Computed values

Calculations on a crystal of germanium grown at 400 °C with gallium impurities at a density of 10^19.4 cm⁻³ with VASP (PBEsol with hybrid band edges) yield a log10 of the hole concentration in cm⁻³ of 19.40, an acceptor depth of 0.00817 eV and a dopant supersaturation of -0.269 eV.

With VASP (PBEsol with hybrid band edges), we obtain for a crystal of GaAs grown at anion share 0.7 and a temperature of 900 °C, with beryllium doping of 10^20.35 per cm³ a log10 of the hole concentration in cm⁻³ of 20.22 and a dopant supersaturation of -0.0298 eV.

Calculations on InAs, doped with 10^19.38 cm⁻³ Zn, grown at 900 °C with anion share 0.8 and 10^−1 bar of hydrogen, annealed at 450 °C with our DFT code (r2SCAN) yield a log10 of the hole concentration in cm⁻³ of 19.38, a log10 of the compensating charge density in e/cm³ of 16.18, a log₁₀ solid solubility (cm⁻³) of 20.37 and a dopant supersaturation of -0.469 eV.

With HSE06 defect energies in mass action, we obtain for 4H-SiC, doped with 10^18.3 cm⁻³ Al, grown at 1350 °C with anion share 0.6 and 10^−1 bar of hydrogen (remark: hydrogen from H2 or its compound with the anion, whichever gives it the lower chemical potential) a log10 of the hole concentration in cm⁻³ of 17.26, a log10 of the compensating charge density in e/cm³ of 13.48 and a dopant supersaturation of -0.342 eV.

Calculations on Si co-doped with Ga (10^18 cm⁻³) and C (10^19 cm⁻³) and grown at 1000 °C with VASP (PBEsol) yield a log10 of the hole concentration in cm⁻³ of 17.91.

Calculations on a crystal of CdTe grown at anion share 0.2 and a temperature of 1000 °C, with phosphorus doping of 10^17.2 per cm³ with VASP (PBEsol with hybrid band edges) yield a log10 of the hole concentration in cm⁻³ of 17.08, an acceptor depth of 0.0498 eV, a log10 of the compensating charge density in e/cm³ of 16.71 and a dopant supersaturation of -0.777 eV.

With VASP (PBEsol with hybrid band edges), we obtain for niobium-doped WS$_2$ with a dopant concentration of 10^20.4 cm⁻³, annealed at 425 °C after growth at 600 °C, an anion share of 0.3 and a hydrogen partial pressure of 10^−3.5 bar (remark: hydrogen from H2 or its compound with the anion, whichever gives it the lower chemical potential) a log10 of the hole concentration in cm⁻³ of 19.84 and a dopant supersaturation of 0.354 eV.

Calculations on InAs with 47% GaAs, doped with 10^19.2 cm⁻³ Be, grown at 900 °C with anion share 0.8 and 10^−1 bar of hydrogen, annealed at 400 °C with our DFT code (r2SCAN) yield a log10 of the hole concentration in cm⁻³ of 19.20, a log10 of the compensating charge density in e/cm³ of 15.94, a log₁₀ solid solubility (cm⁻³) of 20.06 and a dopant supersaturation of -0.381 eV.

Calculations on CuI with 35% CuBr, doped with 10^19.25 cm⁻³ Li, grown at 250 °C with anion share 1 with VASP (PBEsol with hybrid band edges) yield a log10 of the hole concentration in cm⁻³ of 18.64, an acceptor depth of 0.181 eV and a log10 of the compensating charge density in e/cm³ of 17.61.

With VASP (PBEsol with hybrid band edges), we obtain for a crystal of CuI grown at anion share 0.77 and a temperature of 200 °C, with sodium doping of 10^17 per cm³ a log10 of the hole concentration in cm⁻³ of 18.66, an acceptor depth of 0.150 eV, a log₁₀ solid solubility (cm⁻³) of 15.68 and a dopant supersaturation of 0.124 eV.

With our DFT code (r2SCAN), we obtain for a crystal of SnS grown at anion share 1 and a temperature of 700 °C, with thallium doping of 10^20.03 per cm³ a log10 of the hole concentration in cm⁻³ of 20.45 and a log10 of the compensating charge density in e/cm³ of 16.52.

Calculations on boron-doped silicon with a dopant concentration of 10^20.7 cm⁻³, grown at 900 °C under a hydrogen partial pressure of 10^−2.5 bar and subsequently annealed at 400 °C with our DFT code (r2SCAN) yield a log10 of the hole concentration in cm⁻³ of 20.69 and a dopant supersaturation of 0.530 eV.